DFT results

Nb2MoCN2 in No. 38 / DFT (PBEsol) / calculated band gap 0.00 eV
V2Mn in No. 139 / r2SCAN meta-GGA / density of states within about 0.2 eV of the Fermi level 0.464 states/eV per atom / mean Fermi velocity 5.122 10⁵ m/s
In6P3AsSb2 in No. 156, under uniaxial strain of -1.5% in the [1-100] direction / r2SCAN meta-GGA / volume 29.0 Å³/atom
Ta2WMo in Fm-3m / HSE06 hybrid DFT / energy of formation -0.15 eV/atom
Au3O in P-31m / r2SCAN meta-GGA / density 16.00 g/cm³ / mean distance to the nearest neighbour 2.353 Å / lattice constant a 5.416 Å / lattice constant c 4.958 Å / mean distance from the Au site to its 2 nearest neighbours 2.353 Å
B2 PdAl / LAK / density of states within about 0.4 eV of the Fermi level 0.304 states/eV per atom
RbLiGeF6 in P312 / DFT (PBEsol) / volume 15.6 Å³/atom
Hg4Zn3Se2Te5 in No. 160, under biaxial strain of +2.4% in the (11-20) plane / PET-OMAD-S (machine-learned potential) / energy relative to the unstrained cell 8.153 meV/atom / mean in-plane stress, positive in tension 1.773 GPa
BeTe in No. 136, 4 GPa / HSE06 hybrid DFT / volume 22.0 Å³/atom
MgSe2 in No. 58, cell parameters taken from MgTe2 / HSE06 hybrid DFT / calculated band gap 1.46 eV
Sm6IrO12 in R-3 / mBEEF (remark: doubtful) / largest spin moment on one atom 4.978 μB
MgZn2O3 in No. 156, +3% biaxial strain in (0001), no Poisson relaxation / r2SCAN meta-GGA / energy relative to the unstrained cell 20.80 meV/atom / mean in-plane stress, positive in tension 8.959 GPa